Simulation summary

CaAs₂O₆ in P3̄1m, at 600 K by DFT (r2SCAN) -> ω at 50% κ_ph accumulation 113 1/cm, ω at 90% κ_ph accumulation 360 1/cm
CdGa4As4Se in R3m, at 300 K by DFT (r2SCAN) -> ω at 50% κ_ph accumulation 63 1/cm, ω at 90% κ_ph accumulation 117 1/cm
CaLaCrTiO₆ in Pc, at 600 K by r2SCAN+U -> ω at 50% κ_ph accumulation 63 1/cm, ω at 90% κ_ph accumulation 314 1/cm
rock-salt TiN in Fm-3m, at 300 K by DFT (r2SCAN) -> ω at 50% κ_ph accumulation 165 1/cm, ω at 90% κ_ph accumulation 214 1/cm